DFT results

Compound & Case & Theory & Remark & Smallest-magnitude principal value of the ¹¹⁵In hyperfine tensor [MHz] & Intermediate-magnitude principal value of the ¹¹⁵In hyperfine tensor [MHz] & Largest-magnitude principal value of the ¹¹⁵In hyperfine tensor [MHz] \\
\hline
c-indium oxide & Zr(In)–Fᵢ pair, charge +1, spin 1/2, on the In site with 6 O at a mean 2.19 Å, about C1 symmetry, nucleus: In with 6 O at 2.11 to 2.24 Å, 4.62 Å from the atom with the most spin & hybrid DFT (HSE06) & a lower, rearranged state exists; the isotropic part lacks core polarization & -24.4 & -28.1 & -28.4 \\